Q: What does DFT-HSE06 give for BBaKO₃ (C2/m, monoclinic)?
A: The unit cell dimension a is 9.833 angstrom, the unit-cell edge length b is 5.841 angstrom, the lattice parameter c is 6.639 angstrom, the ρ is 4.189 g/cm3, the ⟨dNN⟩ is 1.808 angstrom and the cell angle beta (conventional cell) is 102.0 °.

Q: What does DFT-r2SCAN give for Heusler CuRh₂Sn?
A: The unit cell dimension a is 6.154 angstrom, the ρ is 11.06 g/cm3 and the ⟨dNN⟩ is 2.665 angstrom.
As measured, it has a = 6.146 Å (L21 Heusler, powder, 298 K).

Q: What does DFT-r2SCAN give for LaRhP (I41md) (-0.8% uniaxial strain along [110])?
A: The unit cell dimension a is 4.133 angstrom, the lattice parameter c is 14.40 angstrom, the ρ is 7.366 g/cm3, the ⟨dNN⟩ is 2.634 angstrom, the d_min(P–first shell) is 2.389 angstrom and the longest center-to-vertex distance in the P coordination polyhedron is 2.402 angstrom.
As measured, unstrained LaRhP (I41md) has a = 4.185 Å.

Q: What does DFT-r2SCAN give for CGe₃Pb₄ (P4̄m2, tetragonal)?
A: The unit cell dimension a is 4.292 angstrom, the lattice parameter c is 12.31 angstrom, the ρ is 7.752 g/cm3, the ⟨dNN⟩ is 2.607 angstrom, the d_min(C–first shell) is 2.449 angstrom and the longest center-to-vertex distance in the C coordination polyhedron is 2.449 angstrom.